Simulation summary

amorphous InGaZnO4, O atom (bonded to 2 In, 1 Ga and 1 Zn; 3.42 Å from the defect) at interstitial H (charge -1; as H on metal; nearest metals In at 1.8 Å, In at 1.9 Å, Ga at 3.1 Å, Ga at 3.2 Å and Zn at 3.4 Å) by LAK on r²SCAN geometries (remark: such values missed their lab check; a learned potential made the glass; usually not the lowest form at this charge; includes a lasting rearrangement of the glass) => C_Q (e²qQ/h) of ¹⁷O -3.01 MHz
SiO2 (amorphous, OH surface density 4.1/nm²), etch step (*O)3SiF + CF2(g) → (*O)2SiF-CF2-*O (CF2 inserting into the Si-O back bond), at a site with one Si that starts bonded to F at 1.56, O at 1.61, O at 1.62 and O at 1.63 Å, whose 1.61 Å bond breaks, 1.45 nm² cell by HSE06-D3(BJ)//r²SCAN+rVV10 (remark: r2SCAN+rVV10 missed its lab check on barriers; one patch of a glass that a learned potential made; one site of one small amorphous model; the surface is metastable, as it has a lower form) => activation energy from the adsorbed state 0.58 eV, ETS (relative to separated reactants) 0.21 eV, activation energy of the reverse reaction 0.90 eV
Ru(0001), with a quarter layer of O in hcp hollows (2×2), intact adsorbed HfBr4, coverage 0.99 per nm² by r²SCAN on r²SCAN+rVV10 geometries (remark: partly dissociated, with a bond stretched by over 18%; a bond of the surface opens) => work function after adsorption 5.33 eV
bare (-111) surface of monoclinic HfO2, ligand transfer O* + NbF5 → O-NbF4* + F*, which hands F to a top Hf atom (originally bonded to 6 O), 1.31 nm² surface cell by r²SCAN+rVV10 => F-Hf distance of the newly formed bond in the product 1.92 Å, Nb-O distance of the newly formed bond in the product 1.83 Å
dissociation of adsorbed HCl into Cl* and H* on Mo(321) at a Cl precoverage of 9.0 nm⁻², surface cell area 1.11 nm² by r²SCAN+rVV10//rev-vdW-DF2 (remark: not checked against measurements; the layer rearranges into a higher form than its reference, and a lower one may exist) => ΔEr (each adsorbed species calculated separately) -1.44 eV